DFT results

* (3OH + H$_2$O)/AlN(0001) with one adsorbate on each top-layer Al, surface O atom (bonded to H and Al, and to Mo of the adsorbate; donating an H bond to O; 0.1 Å above the adsorbate-free surface's top heavy atom) beside intact adsorbed MoO2Cl2, adsorbate coverage of 1.00 per nm²: r²SCAN ΔSCF on r²SCAN+rVV10 geometries (remark: its lab check passed, but had no case like this; the slab has an unscreened polarization field; the surface is metastable, as it has a lower form; the slab's own field lowers the top's lines by roughly 0.55 eV against the substrate's) E$_B$(O 1s) (adsorbate-free surface E$_{vac}$ = 0, calibrated to one experimental line) 536.43 eV
* In-Zn-O in the amorphous phase (In:Zn at. ratio 1:1), O atom (neighbours Zn at 1.95 Å (which has 4 O), Zn at 1.97 Å (4 O), In at 2.09 Å (6 O), In at 2.47 Å (5 O); 2.95 Å from the defect) at an O vacancy holding one H (charge +1; as H on metal; the missing O was bonded to 1 In and 2 Zn; nearest metals Zn at 1.7 Å, Zn at 1.9 Å, In at 2.2 Å, Zn at 3.3 Å and Zn at 3.5 Å): HSE06 ΔSCF on r²SCAN geometries (remark: not checked against measurements; a learned potential made the glass; without the cell's charged background, about 0.2 eV higher per unit of positive charge) O 1s core-level binding energy shift relative to the O average in the defect-free film 0.07 eV